Computed values

[Pb(C₆H₄O₂)₂]²⁻ dissolved in water, distorted seesaw, singlet, ligand bound by 4 phenolic O; ligand, in any protonation state: catecholate by ωB97M-V/SMD//B3LYP-D4 with no outer waters → lowest Wiberg bond order from Pb to the ligand's phenolic O 0.33, highest Wiberg bond order from Pb to the ligand's phenolic O 0.41